{"formula": "gaseous CrO2Et2", "case": "name: diethyldioxochromium", "xc": "ωB97M-V//ωB97X-D3(BJ)", "C 2p component of the MO emptied upon vertical ionization [%]": 51, "Cr 3d component of the MO emptied upon vertical ionization [%]": 18, "O 2p component of the MO emptied upon vertical ionization [%]": 15, "H 1s component of the MO emptied upon vertical ionization [%]": 12, "hole-orbital RMS radius (vertical ionisation) [angstrom]": 1.7}
{"formula": "gaseous GaCl2(hfac)", "case": "name: dichloro(hexafluoroacetylacetonato)gallium", "xc": "ωB97M-V//ωB97X-D3(BJ)", "C 2p component of the MO emptied upon vertical ionization [%]": 55, "O 2p component of the MO emptied upon vertical ionization [%]": 37, "Cl 3p component of the MO emptied upon vertical ionization [%]": 4, "hole-orbital RMS radius (vertical ionisation) [angstrom]": 1.8}